DFT results

corundum (aluminum(III) oxide), Si<sub>Al</sub>–Zr<sub>Al</sub> pair, charge +1, spin 1/2, about C1 symmetry, nucleus: Si with 6 O at 1.69 to 1.91 Å, part of the defect, 3.31 Å from the atom with the most spin by r2SCAN on HSE06 geometries (remark: this charge is never the stable one; the isotropic part lacks core polarization) -> isotropic ²⁹Si hyperfine coupling a -83.5 MHz, axial ²⁹Si hyperfine coupling b (A∥ = a + 2b) -1.90 MHz
zinc-blende Si<sub>0.5</sub>Ge<sub>0.5</sub> [F-43m], Nb<sub>Si</sub> center, an ordered alloy, charge 0, spin 1/2, about D2d symmetry, nucleus: Si with 4 Ge at 2.40 Å, 3.95 Å from the atom with the most spin, mean of 4 alike by r2SCAN on HSE06 geometries (remark: the isotropic part lacks core polarization) -> isotropic ²⁹Si hyperfine coupling a -1.39 MHz, axial ²⁹Si hyperfine coupling b (A∥ = a + 2b) 0.41 MHz
elemental silicon (Si), Ti<sub>i</sub> center, charge 0, spin 1, about C3v symmetry, nucleus: Si with 4 Si at 2.33 to 2.36 Å, 4.8 Å from the atom with the most spin, mean of 3 alike by HSE06 (remark: the ground state is unsure; the isotropic part lacks core polarization) -> isotropic ²⁹Si hyperfine coupling a -15.3 MHz, axial ²⁹Si hyperfine coupling b (A∥ = a + 2b) -0.47 MHz
A-type lanthanum sesquioxide, Si<sub>La</sub>–O<sub>i</sub> pair, charge 0, spin 1/2, about C1 symmetry, nucleus: Si with 4 O at 1.65 to 1.66 Å, part of the defect, 3.07 Å from the atom with the most spin by r2SCAN on HSE06 geometries (remark: this charge is never the stable one; the isotropic part lacks core polarization) -> isotropic ²⁹Si hyperfine coupling a 17.9 MHz, axial ²⁹Si hyperfine coupling b (A∥ = a + 2b) -0.46 MHz
beta-Si3N4 [P63/m], Hf on Si's site next to O on N's site, charge 0, spin 1/2, on the N site with 3 Si at a mean 1.73 Å, about Cs symmetry, nucleus: Si with 4 N at 1.66 to 1.76 Å, 3.05 Å from the atom with the most spin, mean of 2 alike by DD-PBE0 on HSE06 geometries (remark: this charge is never the stable one; the isotropic part lacks core polarization) -> isotropic ²⁹Si hyperfine coupling a -55.9 MHz, axial ²⁹Si hyperfine coupling b (A∥ = a + 2b) -2.89 MHz
α-quartz germanium(IV) oxide, Al<sub>Ge</sub>–Si<sub>Ge</sub> pair, charge +1, spin 1, about C1 symmetry, nucleus: Si with 4 O at 1.60 to 1.70 Å, part of the defect, 4.53 Å from the atom with the most spin by DD-PBE0 on HSE06 geometries (remark: the isotropic part lacks core polarization) -> isotropic ²⁹Si hyperfine coupling a 14.8 MHz, axial ²⁹Si hyperfine coupling b (A∥ = a + 2b) -0.43 MHz
ordered Hf<sub>0.5</sub>Zr<sub>0.5</sub>O<sub>2</sub> [Pc], Sc<sub>Hf</sub>–Si<sub>Hf</sub> pair, polar orthorhombic phase, Hf and Zr in alternate (001) planes, charge 0, spin 1/2, about C1 symmetry, nucleus: Si with 6 O at 1.76 to 1.88 Å, part of the defect, 1.76 Å from the atom with the most spin by PBEsol on HSE06 geometries (remark: a lower, rearranged state exists; the isotropic part lacks core polarization) -> isotropic ²⁹Si hyperfine coupling a 27.9 MHz, axial ²⁹Si hyperfine coupling b (A∥ = a + 2b) -0.61 MHz
alpha-quartz silicon(IV) oxide, Ga<sub>Si</sub>–K<sub>i</sub> pair, charge +1, spin 1/2, about C1 symmetry, nucleus: Si with 4 O at 1.60 to 1.62 Å, 3.53 Å from the atom with the most spin by PBEsol on HSE06 geometries (remark: HSE06, which gave the structure, may spread the hole too far; the isotropic part lacks core polarization) -> isotropic ²⁹Si hyperfine coupling a 9.60 MHz, axial ²⁹Si hyperfine coupling b (A∥ = a + 2b) -0.34 MHz
4H-carborundum [P6<sub>3</sub>mc], Ca<sub>Si</sub> center, 4H polytype, charge -1, spin 1/2, on the quasi-cubic site of Si, about Cs symmetry, nucleus: Si with 4 C at 1.87 to 1.89 Å, 3.21 Å from the atom with the most spin by r2SCAN on HSE06 geometries (remark: rough, as it's sensitive to the k-mesh; the isotropic part lacks core polarization) -> isotropic ²⁹Si hyperfine coupling a -5.02 MHz, axial ²⁹Si hyperfine coupling b (A∥ = a + 2b) -0.74 MHz
Si2N2O [Cmc21], C on N's site next to P on Si's site, charge +1, spin 1/2, about C1 symmetry, nucleus: Si with 1 O at 1.62 Å, 2 N at 1.71 to 1.72 Å and 1 C at 1.83 Å, 1.83 Å from the atom with the most spin, mean of 2 alike by PBEsol on HSE06 geometries (remark: the isotropic part lacks core polarization) -> isotropic ²⁹Si hyperfine coupling a 27.2 MHz, axial ²⁹Si hyperfine coupling b (A∥ = a + 2b) 0.60 MHz
zircon-type hafnium(IV) silicate, La<sub>Hf</sub> center, charge +1, spin 1, about C1 symmetry, nucleus: Si with 4 O at 1.60 to 1.65 Å, 1.65 Å from the atom with the most spin, mean of 2 alike by PBEsol on HSE06 geometries (remark: the defect's images may have set the spin's place; the isotropic part lacks core polarization) -> isotropic ²⁹Si hyperfine coupling a 9.54 MHz, axial ²⁹Si hyperfine coupling b (A∥ = a + 2b) -0.34 MHz